Task: estimate the r²SCAN+SOC result for Au1 Cu2 Zn1(110) surface (Pmm2) (10.8 Å thick).
Answer: DOS near EF (about ±0.2 eV) 0.337 states/eV per atom

Q: What does mBEEF give for Al1 Ni1 Rh1 Y2(100) surface (Imm2) (6.2 Å thick)?
A: The DOS near EF (about ±0.2 eV) is 0.643 states/eV per atom.

Q: What does r²SCAN+D3(BJ)+SOC give for the (110) surface of Pd4AuSn (C2/m) (7.1 Å film) (remark: doubtful)?
A: The DOS near EF (about ±0.2 eV) is 0.477 states/eV per atom.

Task: estimate the r²SCAN+SOC result for the (11-20) surface of Sc2BiS (R-3m) (3.8 Å film).
Answer: DOS near EF (about ±0.2 eV) 0.722 states/eV per atom